First-principles data

| formula | symmetry | theory | shear elastic modulus [GPa] | Young's modulus E [GPa] |
|---|---|---|---|---|
| Ni3Cr2O6 | C2/m | r2SCAN+U | 102 | 258 |
| La-Ti-Bi compound LaTiBi | P4/nmm | r²SCAN | 35 | 89 |
| tetragonal Mo2B | - | r²SCAN | 157.1 | 402 |
| As2PoTe2 | R-3m | r2SCAN+D4 | 21 | 51 |